PET-OMat-S (machine-learned potential) gives a (110)-oriented surface of zinc-blende Si0.5Ge0.5 in F-43m, cubic (H-passivated thin film, t = 11.9 Å) a surface formation energy with respect to the bulk and H2 molecules of 0.159 J/m2.
r2SCAN+rVV10 gives the (110) surface of diamond-cubic Ge in Fd-3m (10.2 Å film, hydrogen-capped) (remark: doubtful: it includes the strain energy of another functional's geometry) a surface formation energy with respect to the bulk and H2 molecules of 0.443 J/m2.
DFT (PBEsol) gives the (10-10) surface of SnGe in P63mc (7.5 Å film, hydrogen-capped) a surface formation energy with respect to the bulk and H2 molecules of 0.361 J/m2.
PET-MAD-S 1.6+D3(BJ) (machine-learned potential) gives a (110)-oriented surface of zinc-blende silicon carbide (H-passivated thin film, t = 4.6 Å) a surface formation energy with respect to the bulk and H2 molecules of 0.262 J/m2.
PBE+D3 predicts that a (11-20)-oriented surface of rhombohedral ordered Sn0.25Si0.25Ge0.5 in R3m, rhombohedral (H-passivated thin film, t = 8.2 Å) (remark: doubtful: it includes the strain energy of another functional's geometry) has a surface formation energy with respect to the bulk and H2 molecules of 0.325 J/m2.
MACE-MPA-0 (machine-learned potential) gives a (11-20)-oriented surface of trigonal Si3Ge2Sn in P3m1, trigonal (H-passivated thin film, t = 8.1 Å) a surface formation energy with respect to the bulk and H2 molecules of 0.122 J/m2.
DFT-LDA predicts that the (100) surface of Si5C in I-4m2 (3.6 Å film, hydrogen-capped) (remark: doubtful: it includes the strain energy of another functional's geometry) has a surface formation energy with respect to the bulk and H2 molecules of -0.379 J/m2.
DFT (PBE) gives a (111)-oriented surface of cubic diamond (carbon) (H-passivated thin film, t = 12.3 Å) a surface formation energy with respect to the bulk and H2 molecules of -1.051 J/m2.